Simulation summary

| Formula | Space group | System | Method | Remark | Workfunction [eV] |
|---|---|---|---|---|---|
| MgIn6Sn2 | P-3m1 | (10-10) surface, 9.0 Å film | LDA | - | 4.1 |
| Ru-Co compound Ru2Co3 | - | (100)-oriented film, t_film ≈ 11 Å, surface ∥ parent {211}_cubic, outermost Ru → Cu | PBEsol | doubtful | 4.8 |
| tetragonal Pt-Zn-Ga compound Pt4Zn3Ga (100) surface | I4/mmm, No. 139 | t_film = 4.0 Å | HSE06 | - | 4.8 |
| tetragonal W-Co-Ni compound WCo2Ni (100) surface | I-4m2, No. 119 | t_film = 5.3 Å | optPBE-vdW | - | 4.9 |
| hexagonal calcium zinc aluminum germanide Ca3ZnAl3Ge2 (10-10) surface | P-62m, No. 189 | t_film = 6.0 Å | BEEF-vdW | - | 3.5 |
| tetragonal calcium iron nickel silicide CaFeNiSi2 (100) surface | I-4m2, No. 119 | t_film = 9.7 Å | HSE06 | doubtful | 4.0 |
| monoclinic Au-Ag-In compound Au6AgIn3 (001) surface | P21/m, No. 11 | t_film = 10.1 Å | r2SCAN | - | 4.3 |
| tetragonal calcium ruthenium nickel silicide CaRuNiSi2 (100) surface | I-4m2, No. 119 | t_film = 4.0 Å | r2SCAN | - | 4.2 |